First-principles data

SrAg$_4$Se$_2$I$_2$ [P4/mmm] was studied in DFT-PBEsol, where its lowest optical phonon frequency at Γ (imaginary shown as negative) equals -47.55 cm^-1.
Sn$_2$Au$_3$Cu$_3$ [P$\bar{6}$m2] (ε$_{biax}$ = +1.6% in the (10$\bar{1}$0) plane) was studied in MACE-MPA-0 (machine-learned potential), where its V/N equals 17.6 A^3/atom.